Simulation summary

HSEsol run on Ga2AlN3 in P3m1, P3m1 order with 17% unlike pairs (remark: doubtful: it includes the strain energy of another functional's geometry) finished: energy relative to the P3m1 order with 33% unlike pairs = -0.770 meV/atom
AM05 run on MgHgZnTe3 in P3m1, P3m1 order with 50% unlike pairs (remark: doubtful: it includes the strain energy of another functional's geometry) finished: energy relative to the P3m1 order with 33% unlike pairs = 0.367 meV/atom
MACE-MPA-0+D3(BJ) (machine-learned potential) run on In3P2As in P3m1, P3m1 order with 17% unlike pairs finished: energy relative to the P3m1 order with 33% unlike pairs = 1.483 meV/atom
r2SCAN run on Ga2PAs in P3m1, P3m1 order with 17% unlike pairs (remark: doubtful: it includes the strain energy of another functional's geometry) finished: energy relative to the P3m1 order with 33% unlike pairs = -0.165 meV/atom
SCAN run on MgZnO2 in P3m1, P3m1 order with 17% unlike pairs (remark: doubtful: it includes the strain energy of another functional's geometry) finished: energy relative to the P3m1 order with 33% unlike pairs = 2.098 meV/atom
HSE06 run on GaAlN2 in P3m1, P3m1 order with 17% unlike pairs (remark: doubtful: it includes the strain energy of another functional's geometry) finished: energy relative to the P3m1 order with 33% unlike pairs = -0.743 meV/atom
r2SCAN run on GaAlInP3 in P1 finished: energy relative to the P3m1 order with 33% unlike pairs = -10.54 meV/atom
PBEsol run on SnSiGe2 in P3m1, P3m1 order with 17% unlike pairs (remark: doubtful: it includes the strain energy of another functional's geometry) finished: energy relative to the P3m1 order with 33% unlike pairs = -0.304 meV/atom